KNaZn2F6 (space group Fm-3m) by SCAN (remark: doubtful: the cell and its end members may not have kept one structure) => mixing enthalpy with respect to Pm-3m KZnF3 and Pm-3m NaZnF3 3.986 meV per atom